Computed values

* tetragonal AgAl3Co2 (space group P4/mmm): DFT (PBEsol) formation energy -0.44 eV/atom
* orthorhombic CdHg2Te4Zn (space group Pmm2): PBEsol+D3 formation energy -0.15 eV/atom
* hexagonal Au2MgY (space group P6_3/mmc): PET-MAD-S 1.6 (machine-learned potential) formation energy -0.81 eV/atom
* hexagonal GePdZr (space group P-62m): MACE-MPA-0 (machine-learned potential) formation energy -0.87 eV/atom
* trigonal PtS2Se2Zr (space group P-3m1): r2SCAN+SOC (remark: doubtful: it includes the strain energy of another functional's geometry) formation energy -1.13 eV/atom
* tetragonal ordered Co4Si0.5Ge0.5 (space group P4/m): DFT (PBEsol) formation energy -0.17 eV/atom
* trigonal C3Nb4TaV (space group P3m1): DFT-LDA (remark: doubtful: it includes the strain energy of another functional's geometry) formation energy -0.54 eV/atom
* orthorhombic CMo3NRu (space group Imm2): HSE06 hybrid DFT (remark: doubtful: it includes the strain energy of another functional's geometry) formation energy -0.02 eV/atom
* tetragonal In2Pd (space group P4/mmm): LAK formation energy -0.39 eV/atom
* orthorhombic AuCaSr2 (space group Amm2): MS-B86bl (remark: doubtful: it includes the strain energy of another functional's geometry) formation energy -0.35 eV/atom
* tetragonal AgCa2Ga (space group P4/mmm): HSE06 hybrid DFT formation energy -0.33 eV/atom
* monoclinic B2InN6Sc2Y (space group Cm): HSE06 hybrid DFT formation energy -0.92 eV/atom
* Hf2Mo3Pt (space group R-3m): WC (remark: doubtful: it includes the strain energy of another functional's geometry) formation energy -0.35 eV/atom
* K2ZrBr5I (space group I4mm): DFT (PBEsol) formation energy -1.67 eV/atom
* Zr3O (space group R-3c): r2SCAN meta-GGA formation energy -1.53 eV/atom
* Ta4Nb3W (space group P4/mmm): PET-OMat-S (machine-learned potential) formation energy -0.02 eV/atom
* trigonal Al2BaGe2O8 (space group P-3): WC (remark: doubtful: it includes the strain energy of another functional's geometry) formation energy -2.45 eV/atom
* tetragonal MgPt2Ta (space group P4/mmm): DFT (PBEsol) formation energy -0.75 eV/atom
* CdHg3Zn2Se6 (space group P1): MACE-MPA-0 (machine-learned potential) formation energy -0.44 eV/atom
* orthorhombic Al4Eu2NiPdZn2 (space group Amm2): r2SCAN meta-GGA formation energy -0.52 eV/atom
* cubic CCo6In2N (space group Fm-3m): r2SCAN+rVV10 formation energy -0.01 eV/atom
* rhombohedral CsLaSSe (space group R3m): r2SCAN+SOC (remark: doubtful: it includes the strain energy of another functional's geometry) formation energy -2.15 eV/atom
* cubic AsIrTe (space group P2_13): HSE06 hybrid DFT formation energy -0.64 eV/atom
* trigonal HfN2Pt2Zr3 (space group P3m1): MACE-MPA-0 (machine-learned potential) formation energy -1.25 eV/atom